First-principles data

TaVCSn (Pmm2) (at 10 GPa) was studied in GGA-PBE, where its density of states within about 0.2 eV of the Fermi level equals 0.537 states/eV per atom and its mean Fermi velocity equals 3.237 10⁵ m/s.

rhombohedral Cu2Cl3 (R-3c, rhombohedral) was studied in DFT-LDA, where its density of states within about 0.2 eV of the Fermi level equals 1.075 states/eV per atom.

Within GGA-PBE, white tin (tin) is found to have a density of states within about 0.2 eV of the Fermi level of 0.505 states/eV per atom, a mean Fermi velocity of 12.35 10⁵ m/s, a Drude plasma energy (mean over directions) of 8.881 eV, a Drude plasma energy (in the basal plane) of 9.216 eV, a Drude plasma energy (along c) of 8.170 eV and a resistivity times mean free path, ρλ (mean over directions) of 8.420 10⁻¹⁶ Ω m².

Within GGA-PBEsol, SnNiTe2 (R-3m) is found to have a density of states within about 0.2 eV of the Fermi level of 0.646 states/eV per atom and a mean Fermi velocity of 7.284 10⁵ m/s.

Within rev-vdW-DF2, tetragonal Ru6MoNb (P4/mmm, tetragonal) (+2% biaxial strain in the (001) plane) is found to have a density of states within about 0.2 eV of the Fermi level of 1.077 states/eV per atom, an energy relative to the unstrained cell of 13.79 meV/atom and a mean in-plane stress, positive in tension of 7.367 GPa.

orthorhombic CdNa (Pmmn, orthorhombic) (+2.4% uniaxial strain along [100]) was studied in revPBE, where its density of states within about 0.2 eV of the Fermi level equals 0.400 states/eV per atom.

Within rev-vdW-DF2, trigonal WTaS3Te (P3m1, trigonal) is found to have a density of states within about 0.2 eV of the Fermi level of 0.456 states/eV per atom.

Within TPSS, orthorhombic TaTi3Si2Ge2 (Pmmm, orthorhombic) is found to have a density of states within about 0.2 eV of the Fermi level of 0.596 states/eV per atom.